Simulation summary

rev-vdW-DF2 predicts that PtSeS [Pm, no. 6] (Pm order with 50% unlike pairs) has an energy relative to the P2/m order with 67% unlike pairs of 4.499 meV/atom.